We ran r2SCAN+rVV10 on the clean Al(111) surface after uptake of 10.9 N atoms/nm² (cell area 0.83 nm²) (remark: a rebuilt layer, which a real surface needn't reach; from a provisional projection) and found that its average N–Al ICOHP of added N bonded to 3 Al is -6.64 eV and its mean ICOBI per N–Al bond, added N with 3 Al neighbours is 0.79.